First-principles data

An O atom (bonded to 1 Si at 1.69 Å and 3 Hf at 2.31 to 2.53 Å; 4.6 Å from the defect's centre; 1.1 Å into the amorphous HfO2 from the SiO2/HfO2 interface nearest the channel's upper face) at an O vacancy (charge +2; 0.1 Å into the amorphous SiO2 from the SiO2/HfO2 interface nearest the channel's upper face) in a stack of HfO2/SiO2/Si(001) was studied in HSE06 ΔSCF (remark: atoms' shifts narrowly missed their lab check; one small model of the interface; includes a wider rearrangement of the stack; a final state kept from drawing electrons into an empty level), where its core-level O 1s binding-energy shift (relative to the same atom without the defect) equals 1.67 eV. Be on B's site in h-BN (P63/mmc) (net spin 1 μB at charge 0 and 0 μB at charge -1) was studied in r²SCAN (remark: such barriers missed their lab check, and real ones can be far lower), where its Marcus capture barrier (hole capture at charge -1) equals 0.12 eV. Within r²SCAN, a periodically ordered alloy containing 1 Si_P per 8 P lattice sites in InP (F-43m, No. 216) (neutral In8P7Si supercell, space group F-43m, uniaxial tension along [111], all other stress components relaxed) is found to have a strain energy (at 1% tensile strain) of 0.7 meV/atom, a strain energy (at 2.5% tensile strain) of 4.2 meV/atom, a strain energy (at 5% tensile strain) of 17.1 meV/atom, a strain energy (at 7.5% tensile strain) of 39.1 meV/atom, a strain energy (at 10% tensile strain) of 69.8 meV/atom and a strain energy (at 12.5% tensile strain) of 108.0 meV/atom. Within r²SCAN, hexagonal ZnO (P63mc) in which Mo substitutes for 1.39% of the Zn (dopant concentration 5.9×10²⁰ cm⁻³) (neutral impurities periodically arranged on sites of 3m symmetry, undoped crystal's r2SCAN cell dimensions, no spin-orbit interaction) (remark: the same calculation in HSE06 missed its lab check) is found to have a calculated change in the band gap (undoped host with as many electrons in jellium) of -0.025 eV, a rise of the absorption edge (undoped host with as many electrons in jellium) of 1.335 eV, an optical effective mass (undoped host with as many electrons in jellium) of 0.469 m_e and a unscreened plasma energy (undoped host with as many electrons in jellium) of 1.86 eV. Within PBEsol ΔSCF on r2SCAN+rVV10 geometries, a Cl atom (bonded to Al, and to Hf of the surface) of intact adsorbed AlMeCl2 on amorphous HfO2 with 6.7 OH per nm² (coverage 0.84 per nm²) (remark: not checked against measurements; one small patch, and a learned potential made the glass; partly dissociated, with a bond stretched by over 18%) is found to have a core-level Cl 2p3/2 binding-energy shift (relative to Cl bonded to Al in gaseous AlMeCl2) of -3.36 eV. Within HSE06 ΔSCF on r2SCAN+rVV10 geometries, a surface Ga atom (bonded to 5 O; 1.7 Å below the adsorbate-free surface's top heavy atom) beside reacted GaEt3 (split into C4H10Ga (on O) and C2H5 (on Ga)) on pristine (010) facet of β-phase Ga2O3 (areal coverage of 0.73 per square nanometer) (remark: its lab check passed, but had no case like this; the surface is metastable, as it has a lower form; its calibration, in a metal, may not carry over; other products may be lower) is found to have a core-level Ga 2p3/2 binding energy (from the vacuum level of the adsorbate-free surface, calibrated to one measured line) of 1123.63 eV. the gas-phase reaction In(CH3)3 + H2O2 → In(CH3)2(OOH) + CH4 was studied in PBE0-D3(BJ)//ωB97X-D3(BJ), where its reaction enthalpy at 298 K equals -77.6 kJ/mol. the wet-etch step in which aqueous HF2⁻ and NH4⁺ together break the Si-Ge bond of the SiGe model SiH3-GeH3 (3 additional explicit water molecules, 1 M preassociated etchant, associative pathway) was studied in PBE0-D3(BJ)/SMD//B3LYP-D4 (remark: this method missed its lab check; no saddle was found, so a constrained structure stands in for it), where its Gibbs energy of the second transition state relative to the separated reactants (Si-Ge breaks, 25 °C) equals 88.6 kJ/mol. The band of the Si-O stretch of OH bonded to Si and Zr (one mode per cell) at the reacting site before the step Zr-O-H* + Hf(NMe2)4 → Zr-O-Hf(NMe2)3* + HNMe2 (earlier: ZrCl4 binds at O-H and loses Cl as HCl, then H2O replaces the grafted group's Cl with OH, releasing HCl (three times)) on α-cristobalite SiO2(101) with 4.9 single silanols per nm² (1.6 nm² cell) was studied in GGA-PBEsol (remark: not checked against measurements; rough, from few k-points), where its infrared intensity (per cell, summed over both in-plane directions) equals 220 km/mol. Within RPBE//rev-vdW-DF2, adsorbed SiH3SiHSiH3 on NiSi(111) (mixed Ni/Si termination, Cl precoverage 6.9 nm⁻²) (surface cell area 1.16 nm²) (remark: the same calculation in rev-vdW-DF2 missed its lab check on clean surfaces) is found to have a formation energy (against SiH4(g) and H2(g)) of 1.14 eV and a change in adsorption energy from the clean surface (positive if weaker) of 1.45 eV. Within GGA-PBEsol, an isolated Zr adatom on the bare AlN(10-10) surface (remark: the same calculation in r2SCAN+rVV10 missed its lab check on metal adatoms) is found to have an adsorption energy from the free atom (negative if bound) of -5.188 eV. Within DD-PBE0 on HSE06 geometries, a pair made of a Cu dopant on a Zn site and a Sn dopant on a Zn site in B4 ZnO (charge +2, spin 1/2, about C1 symmetry, nucleus: O with 1 Cu at 1.89 Å and 3 Zn at 1.95 to 2.01 Å, 1.89 Å from the atom with the most spin) is found to have an isotropic ¹⁷O hyperfine coupling a of -18.1 MHz, an axial ¹⁷O hyperfine coupling b (A∥ = a + 2b) of -12.2 MHz, a quadrupole coupling eQVzz/h of ¹⁷O of -1.07 MHz and a net spin on the atom (in its Voronoi cell) of 0.067 electrons. A Mg dopant on a Sn site in rutile SnO2 (P4_2/mnm, No. 136) (-1 charge state with 1 unpaired e⁻) was studied in GGA-PBEsol, where its distance from Mg to O (the 2 nearest O) equals 2.07 Å and its distance from Mg to O (the 3rd to 6th nearest O) equals 2.08 Å. The Te PKA in Sb2Te3 (Bi2Te3-type, 6 Sb nearest neighbours, 140 atoms, 0 K, lattice fixed at r2SCAN+rVV10, PKA launched about 3° off [10-10], 36° away from a bonded neighbour, passing 1.9 Å from the Sb atom lying 2.6 Å ahead) was studied in r2SCAN molecular dynamics (remark: not checked against measurements; from the kinematics of one head-on collision with a free atom), where its minimum H ion energy to give the threshold recoil (for any lasting damage) equals 334 eV, its minimum He ion energy to give the threshold recoil (for any lasting damage) equals 88.2 eV, its minimum B ion energy to give the threshold recoil (for any lasting damage) equals 36.1 eV, its minimum F ion energy to give the threshold recoil (for any lasting damage) equals 23.0 eV, its minimum Ar ion energy to give the threshold recoil (for any lasting damage) equals 14.3 eV and its minimum As ion energy to give the threshold recoil (for any lasting damage) equals 11.2 eV. Within HSE06 on r2SCAN geometries, an O atom (bonded to 1 In and 2 Ga; 2.74 Å from the defect) at an O vacancy holding two H (charge +2; as one H on metal and a hydroxyl; the missing O was bonded to 3 Ga and 1 Zn; nearest metals Ga at 1.8 Å, Ga at 2.0 Å, Ga at 2.4 Å, Zn at 2.7 Å and Ga at 3.5 Å) in amorphous InGaZnO_x (In/Ga/Zn molar ratio 1/4/1) (remark: such values missed their lab check; a learned potential made the glass) is found to have a quadrupole coupling C_Q of ¹⁷O of 4.00 MHz. Within r2SCAN with a full core hole, an O atom (neighbours Ga at 1.83 Å (which has 4 O), Ga at 1.89 Å (5 O), In at 2.14 Å (5 O)) in a-InGaO (In:Ga = 1:5) (non-defective cell, melt-quench realization 4, spectrum broadened by 1 eV, photon energies calibrated using the experimental ZnO peak) (remark: not checked against measurements; a learned potential made the glass) is found to have a peak cross-section of the O K-edge absorption (1st of 4 peaks) of 0.99 Mb, a peak cross-section of the O K-edge absorption (2nd of 4 peaks) of 0.94 Mb, a peak cross-section of the O K-edge absorption (3rd of 4 peaks) of 0.60 Mb and a peak cross-section of the O K-edge absorption (4th of 4 peaks) of 0.53 Mb. The recoil ejection of H from the surface of (110)-oriented Si slab with one Si-H bond per top atom, to which 0.8 HF per nm² is then added (H coordinated to 1 Si of the surface and sitting 1.14 Å below the top atom, one run after a 4.007 eV kick straight out along the normal, lateral cell area 1.25 nm², 0 K) was studied in r2SCAN molecular dynamics, where its gain in potential energy (at 1.98 fs) equals 0.49 eV, its gain in potential energy (at 4.24 fs) equals 1.73 eV, its gain in potential energy (at 7.33 fs) equals 3.00 eV, its gain in potential energy (at 12.41 fs) equals 3.52 eV, its gain in potential energy (at 20.51 fs) equals 3.69 eV and its gain in potential energy (at 31.01 fs) equals 3.79 eV. The Ag interstitial in Pb2ZrTiO6 (R3m, No. 160) was studied in DD-RSH-CAM (remark: a lower state may be missing; this method missed its lab check on levels), where its emission width at 300 K (electron capture at charge +2) equals 0.68 eV. An ordered monolayer of the carboxylic acid C13H26O2 (R-COOH → RCOO* + ½ H2, R = dodecyl) on bare (001) facet of the β polymorph of Mo2N (molecules packed at 5.54 per nm², 1 to a cell) was studied in rev-vdW-DF2 (remark: this kind of calculation missed its lab check; r2SCAN+rVV10's magnetism here may be an artefact; such changes were mostly too negative), where its change in work function on coating equals -1.02 eV. Within r²SCAN, Ge at the Σ9 (114)[1-10] symmetric tilt grain boundary in fcc Rh (substituting for Rh 0.7 Å from the boundary plane, one solute atom per 1.23 nm²) (remark: this method missed its lab check) is found to have a segregation energy from a substitutional site in bulk Rh (negative if bound) of -0.36 eV. Within PBEsol ΔSCF on r2SCAN+rVV10 geometries, an N atom (bonded to 2 H and C, and to Ir of the surface; donating 2 H bonds to O) of intact adsorbed MeNH2 on Ir(111), with a quarter layer of O in fcc hollows (2×2) (coverage 0.98 per nm²) (remark: not checked against measurements) is found to have a core-level N 1s binding-energy shift (relative to N bonded to 2 H and C in gaseous MeNH2, after adding the adsorbate-free surface's work function) of 0.50 eV. Within r2SCAN with HSE06 band edges, interstitial Ar in rutile MgF2 (P42/mnm) (remark: a lower state may be missing; a further charge may be stable) is found to have an only stable charge of 0.00 e. layered hexagonal AlN co-doped with 8.33 cat% Mg and 8.33 cat% Hf, held flat (in-plane lattice fixed to that of wurtzite (0001) at +3% biaxial strain, one Al40Mg4Hf4N48 special quasirandom structure) was studied in r²SCAN (remark: not checked against measurements), where its energy relative to the wurtzite film equals 141.1 meV per formula unit. An O atom (bonded to H and C; donating an H bond to O) of intact adsorbed hexafluoroacetylacetone (enol) on pristine Cu2O (111) facet (areal coverage of 0.81 per square nanometer) was studied in PBEsol ΔSCF on r2SCAN+rVV10 geometries (remark: not checked against measurements; another termination may be more stable; the surface is metastable, as it has a lower form; includes a rearrangement of the slab; at best metastable, as a reacted form is lower), where its core-level O 1s binding-energy shift (relative to O bonded to H and C in gaseous Hhfac) equals -2.78 eV. Within GGA-PBEsol, interstitial Cu at the 1/2⟨110⟩ 60° dislocation in Cu (Fm-3m) (Burgers vector 1/2⟨110⟩, line along ⟨110⟩, glide plane (111), one defect per 7.6 Å of line) (remark: the same calculation in r2SCAN missed its lab check; may not be converged with the cell's size) is found to have a binding energy to the dislocation (positive if they attract) of 1.96 eV. Within PBEsol on HSE06 geometries, a pair made of a N dopant on an O site and a Si dopant on a Hf site in HfZrO4 (Pc, No. 7) (polar orthorhombic phase, Hf and Zr in alternate (001) planes, charge 0, spin 1/2, on the O site with 2 Hf and 1 Zr at a mean 2.11 Å, about C1 symmetry, nucleus: O with 1 Si at 1.98 Å, 2 Zr at 2.15 to 2.31 Å and 1 Hf at 2.18 Å, 2.64 Å from the atom with the most spin) (remark: this charge is never the stable one) is found to have an isotropic ¹⁷O hyperfine coupling a of -7.22 MHz, an axial ¹⁷O hyperfine coupling b (A∥ = a + 2b) of -4.48 MHz, a quadrupole coupling eQVzz/h of ¹⁷O of -1.68 MHz and a net spin on the atom (in its Voronoi cell) of 0.027 electrons. the reaction Co(CH3N(CH2)CH2CH2N(CH3)CH3)* → Co* + CH3N(CH2)CH2CH2N(CH3)CH3* on Al/Co-terminated CoAl(110) precovered with 2.2 I per nm² (surface cell area 0.91 nm²) was studied in RPBE//rev-vdW-DF2 (remark: this method puts whole depositions too far uphill), where its reaction energy (each species adsorbed separately) equals 0.73 eV. Within GGA-PBEsol, Co (P63/mmc) (in shear on (0001) along [2-1-10], other stresses relaxed) is found to have a volume change (at 1.4% shear strain) of 0.0 %, a volume change (at 3.5% shear strain) of 0.1 %, a volume change (at 7% shear strain) of 0.3 % and a volume change (at 10.5% shear strain) of 0.6 %. Within HSE06 ΔSCF on r2SCAN geometries, F on O's site next to Ge on Y's site in cubic Y2O3 (Ia-3) (charge -2, on the Y site with 6 O at 2.25 to 2.33 Å, atom: F with 3 Y at 2.20 to 2.38 Å and 4 O at 2.75 to 2.82 Å, part of the defect) (remark: such values missed their lab check, which had only other elements) is found to have a core-level F 1s binding-energy shift (relative to F on O's site at charge +1) of -1.89 eV. Within r²SCAN, an O atom (bonded to 3 In; 2.51 Å from the defect) at an O vacancy (charge +2; the missing O was bonded to 3 In and 1 Zn; nearest metals Zn at 2.0 Å, In at 2.4 Å, In at 2.5 Å, In at 2.6 Å and In at 3.3 Å) in a-InZnO (In:Zn = 2:1) (remark: such values missed their lab check; a learned potential made the glass; the sign means little, as η is near 1) is found to have a quadrupole coupling C_Q of ¹⁷O of 3.79 MHz and a field-gradient asymmetry η of 0.91. gaseous Pt(CO)3(CNMe) (name: tricarbonyl(methyl isocyanide)platinum) was studied in binary-encounter-Bethe (BEB) theory on Hartree-Fock orbitals with an ωB97M-V threshold (remark: not checked against measurements), where its electron-impact ionization rate coefficient (Maxwellian electrons, kT = 2 eV) equals 6.1e-16 m³/s, its electron-impact ionization rate coefficient (Maxwellian electrons, kT = 3 eV) equals 4e-15 m³/s, its electron-impact ionization rate coefficient (Maxwellian electrons, kT = 5 eV) equals 2.3e-14 m³/s and its electron-impact ionization rate coefficient (Maxwellian electrons, kT = 10 eV) equals 1.2e-13 m³/s. Within r2SCAN-D4//ωB97X-D3(BJ), the O⁻/WOCl4(thf) DEA channel (gas phase, WCl4(thf) as the neutral fragment) (thf: tetrahydrofuran) (remark: not checked against measurements) is found to have a thermochemical threshold energy at 0 K of 4.76 eV.